{"compound": "MgPtBi", "space_group": "F-43m", "method": "r²SCAN", "formation energy [eV per atom]": -0.60}
{"compound": "TbFeSi", "space_group": "P4/nmm", "method": "r²SCAN", "formation energy [eV per atom]": -0.55}
{"compound": "Li2Sn2S3", "space_group": "C2/c", "method": "r²SCAN+rVV10", "formation energy [eV per atom]": -0.90}
{"compound": "PbI2", "space_group": "P-3m1", "method": "HSE06+D3", "formation energy [eV per atom]": -0.67, "lab value": "formation enthalpy -175.2 kJ/mol (298.15 K)"}
{"compound": "La2Ni2Cd", "space_group": "Cmmm", "method": "r²SCAN", "formation energy [eV per atom]": -0.35}
{"compound": "Ho4RhGa12", "space_group": "Im-3m", "method": "r²SCAN", "formation energy [eV per atom]": -0.67}
{"compound": "Hg7Cd24RuTe32", "space_group": "P-42m", "method": "r²SCAN+rVV10", "formation energy [eV per atom]": -0.39}
{"compound": "Ca2VWO6", "space_group": "P21/c", "method": "r²SCAN", "formation energy [eV per atom]": -2.90}
{"compound": "Ba2PbO3", "space_group": "P-1", "method": "r²SCAN", "formation energy [eV per atom]": -2.28}
{"compound": "Ni3O4", "space_group": "Cmmm", "method": "r²SCAN+U+rVV10", "formation energy [eV per atom]": -1.04}
{"compound": "hafnium monoboride (HfB)", "space_group": "Cmcm", "method": "r²SCAN+rVV10", "formation energy [eV per atom]": -0.80, "lab value": "HfB (phase not stated): formation enthalpy -47 kcal/mol (298 K)"}
{"compound": "CaTi3O", "space_group": "Cmcm", "method": "r²SCAN", "formation energy [eV per atom]": -0.97}
{"compound": "HgInPTe", "space_group": "R3m", "method": "r²SCAN+rVV10", "formation energy [eV per atom]": -0.21}
{"compound": "MgPtF6", "space_group": "R-3", "method": "r²SCAN", "formation energy [eV per atom]": -2.42}
{"compound": "ZrMn4Ni15", "space_group": "P4/mmm", "method": "r²SCAN", "formation energy [eV per atom]": -0.23}
{"compound": "BaAg2SnS4", "space_group": "P3121", "method": "r²SCAN", "formation energy [eV per atom]": -0.92}
{"compound": "Sr3PtP4", "space_group": "Immm", "method": "GGA-PBEsol", "formation energy [eV per atom]": -1.00}
{"compound": "Zr5BSb3", "space_group": "P63/mcm", "method": "r²SCAN", "formation energy [eV per atom]": -0.89}
{"compound": "SrAg2GeS4", "space_group": "I-42m", "method": "r²SCAN", "formation energy [eV per atom]": -0.88}
{"compound": "Mg7WO8(O2)4", "space_group": "P1", "method": "r²SCAN", "formation energy [eV per atom]": -1.86}
{"compound": "NaSn2Te3", "space_group": "Pnma", "method": "r²SCAN+rVV10", "formation energy [eV per atom]": -0.48}
{"compound": "Ti2Sn", "space_group": "I4/mcm", "method": "GGA-PBEsol", "formation energy [eV per atom]": -0.18}
{"compound": "RbZnCl3", "space_group": "P21", "method": "r²SCAN", "formation energy [eV per atom]": -1.77}
{"compound": "Gd2S3-type yttrium(III) oxide", "method": "r²SCAN", "formation energy [eV per atom]": -3.77, "lab value": "Y2O3 (cubic, Ia-3): formation enthalpy -455.4 kcal/mol (298 K)"}
{"compound": "TmLuOs", "space_group": "Pnma", "method": "r²SCAN", "formation energy [eV per atom]": -0.35}
{"compound": "Fe7Al(PO4)8", "space_group": "P1", "method": "r²SCAN+U", "formation energy [eV per atom]": -2.26}
{"compound": "Pd5TlP", "space_group": "P4/mmm", "method": "r²SCAN", "formation energy [eV per atom]": -0.45}
{"compound": "Ta5Au", "space_group": "Cmmm", "method": "r²SCAN", "formation energy [eV per atom]": -0.03}
{"compound": "LaMg3Sb3", "space_group": "R-3", "method": "r²SCAN+rVV10", "formation energy [eV per atom]": -0.79}
{"compound": "Ni3Se8", "space_group": "R-3", "method": "r²SCAN+rVV10", "formation energy [eV per atom]": -0.26}
{"compound": "Ho2Ir2Zn", "space_group": "Immm", "method": "r²SCAN", "formation energy [eV per atom]": -0.91}
{"compound": "AgSi31B16P16", "space_group": "C2", "method": "r²SCAN", "formation energy [eV per atom]": -0.15}